Simulation summary

| compound | symmetry | case | theory | conduction-band effective mass [m₀] | measured |
|---|---|---|---|---|---|
| strontium oxide (SrO) | Pm-3m | under an applied pressure of 10 GPa | HSE06 hybrid DFT | 0.47 | SrO (Fm-3m) at ambient pressure: electron mass = 0.77 m_e (polaron, Hall mobility) |
| CsSbTe2 | R3m | +1.2% shear deformation between [0001] and [11-20] | HSE06 hybrid DFT | 0.16 | - |
| Ruddlesden-Popper SnBa2O4 | - | - | TASK | 0.45 | - |
| Zn3Hg2S4Se | I-4m2 | - | DFT (PBEsol) | 0.07 | - |
| PdTe2Br6 | P-1 | - | rVV10 | 0.70 | - |
| barium titanium oxide (Ba3Ti2O7) | Imm2 | biaxially strained by -2% in the (010) plane | SG4 | 0.60 | - |
| 8H-SiC | P63mc | biaxially strained by -0.8% in the (11-20) plane | GFN1-xTB (tight binding) | 0.54 | unstrained SiC (α, P63mc): electron mass = 0.6 m_e (averaged effective mass) |
| lanthanum tantalum sulfide (La3TaS7) | Cmcm | - | DFT (PBEsol) | 0.38 | - |